{"compound": "Ru2As3Bi", "space_group": "Pm", "method": "r²SCAN", "highest zone-center phonon frequency of the computed cell [1/cm]": 303.4}
{"compound": "Cu2GaAlSe3S", "space_group": "P1", "method": "HSE", "highest zone-center phonon frequency of the computed cell [1/cm]": 412.7, "alloy formation enthalpy from the I-4 parent compounds Cu2GaAlSe4 and Cu2GaAlS4 [meV per atom]": 4.531}
{"compound": "La2AgPt5Al4", "space_group": "Cmmm", "method": "HSE", "highest zone-center phonon frequency of the computed cell [1/cm]": 394.6, "alloy formation enthalpy from the P6/mmm parent compounds LaAg3Al2 and LaPt3Al2 [meV per atom]": 12.10}
{"compound": "chalcopyrite copper gallium ditelluride", "method": "PBEsol+U", "highest zone-center phonon frequency of the computed cell [1/cm]": 206.8}